{"compound": "BaCuV₂O₇", "space_group": "No. 62", "method": "r²SCAN+U", "remark": "the magnetic order is undecided", "net magnetic moment [μB per atom]": 0.09}
{"compound": "Sr2Mn(OH)6", "space_group": "P21/c", "method": "r²SCAN+U", "bulk modulus [GPa]": 55}
{"compound": "Ca2La3N4", "space_group": "C2/m", "method": "LDA", "net magnetic moment [μB per atom]": 0.00}
{"compound": "La₃Bi₂Te", "space_group": "No. 71", "method": "PBEsol", "phonon-limited resistivity at 300 K along the best direction, with spin-orbit coupling [μΩ cm]": 28.06, "ratio of the highest to the lowest resistivity by direction, with spin-orbit coupling": 1.12, "phonon-limited resistivity at 77 K by Ziman's formula, with spin-orbit coupling [μΩ cm]": 5.90, "rise of the phonon-limited resistivity with temperature at 300 K, with spin-orbit coupling [% per K]": 0.346, "Drude lifetime of the electrons at 300 K, with spin-orbit coupling [fs]": 17.0, "plasma energy in PBEsol, with spin-orbit coupling [eV]": 3.13}
{"compound": "Sr3YIr8", "space_group": "P-4m2", "method": "r2SCAN", "calculated band gap [eV]": 0.00}
{"compound": "Sc₂NiS", "space_group": "No. 63", "method": "G₀W₀@HSE06 with spin-orbit coupling", "inversion energy by G0W0 (negative if inverted) [eV]": 0.17, "margin of the class by G0W0 [eV]": 0.17}
{"compound": "MgZn₃Se₄(102) surface", "space_group": "No. 121", "method": "r²SCAN+rVV10", "surface energy [J/m²]": 0.56}
{"compound": "Ag₂InGaTe₄", "space_group": "No. 82", "method": "HSEsol", "volume [Å³ per atom]": 31.2}
{"compound": "β-Na₂S₂", "space_group": "No. 194", "method": "HSE06", "calculated least direct gap [eV]": 2.35}
{"compound": "Pb3(AsO4)2", "space_group": "C2/c", "method": "HSE06", "formation energy [eV per atom]": -1.33, "measured": "Pb3(AsO4)2 (P21/c): formation enthalpy = -1780.2 kJ/mol (298 K)"}
{"compound": "Zn₄SeS₃", "space_group": "No. 160", "method": "r²SCAN+rVV10", "lattice thermal conductivity along a at 300 K by the Boltzmann equation in r2SCAN [W/(m K)]": 19.81, "lattice thermal conductivity along b at 300 K by the Boltzmann equation in r2SCAN [W/(m K)]": 19.81, "lattice thermal conductivity along c at 300 K by the Boltzmann equation in r2SCAN [W/(m K)]": 17.73, "free path beyond which half of the heat is carried at 300 K by the Boltzmann equation in r2SCAN [nm]": 249.7, "mean lattice thermal conductivity with one isotope of each element at 300 K by the Boltzmann equation in r2SCAN [W/(m K)]": 20.15, "share of the heat-carrying phonons' scattering that is by four-phonon collisions at 300 K by the Boltzmann equation in r2SCAN [%]": 17.0}
{"compound": "Sc₃TeSe₃", "space_group": "No. 214", "method": "r²SCAN, for the best-conducting or the mean polarisation", "energy of the lowest plasmon for the best-conducting or the mean polarisation [eV]": 0.93}
{"compound": "Sc₃GaN", "space_group": "No. 221", "method": "linear response in r²SCAN", "electron-phonon coupling λ": 0.19}
{"compound": "Ag₂GeS₃(100) surface", "space_group": "No. 36", "method": "r2SCAN", "ionization potential [eV]": 5.90}
{"compound": "Tb₂PtAl₄Si₂", "space_group": "No. 139", "method": "PBEsol", "resistivity at 300 K [μΩ cm]": 23.6}
{"compound": "Al2Se3", "space_group": "Cc", "method": "a fit to the RPA's screening (on r²SCAN's bands)", "inverse range of the screening [Å⁻¹]": 1.18}